DFT results

triclinic Te2O3F2 [P-1, no. 2], 2D slab, 1L nanosheet by r2SCAN+D3(BJ) → E_vac − E_VBM 7.57 eV